TaCo (Pm-3m)
functional: PBEsol
remark: not the ground state
theoretical bandgap energy: 0.00 eV